Calculated properties

CH3C(C)CH2 adsorbed on the W (110) facet by rev-vdW-DF2 => shortest interfacial C–W bond, adsorbate C to surface W 2.09 Å, shortest interfacial H–W bond, adsorbate H to surface W 2.03 Å, longest intra-adsorbate C-C bond length 1.50 Å, d_max(C-H) within the adsorbate 1.16 Å